1. nickel monoaluminide (NiAl) (Pm-3m, #221), in shear on (112) along [11-1], other stresses relaxed: DFT-r2SCAN (remark: past the first instability in r2SCAN) shortest Ni–Al bond length at peak stress among bonds present in the unstrained crystal 2.44 Å, maximum Ni–Al bond length at peak stress (bonds as defined in the unstrained crystal) 2.87 Å, smallest nickel–nickel separation at maximum stress between atoms that were neighbours at zero strain 2.58 Å, length of the longest original Ni–Ni bond at the stress maximum 3.12 Å, smallest aluminum–aluminum separation at maximum stress between atoms that were neighbours at zero strain 2.58 Å, length of the longest original Al–Al bond at the stress maximum 3.12 Å